Calculated properties

Crystal; Space group; Case; Theory; Wire-grid extinction ratio at 257 nm [dB]; Wire-grid transmittance at 257 nm [%]
Na3Cu2FeO6; C2/m; gap: HSE06, wavelength: 257, period: 104, width: 31, height: 155; Meep, on r²SCAN+U with the gap of HSE06; 9.6; 38